First-principles data

Compound & Symmetry & Method & Result \\
\hline
TaNbV4 & F-43m & DFT (r2SCAN) & largest atomic moment 0.04 μB; magnetisation 0.04 T; size of the spin polarisation at Fermi level 19 % \\
La2AlI3 & P-3m1, No. 164 & DFT-PBEsol & shear modulus 10 GPa; Young's modulus 24 GPa \\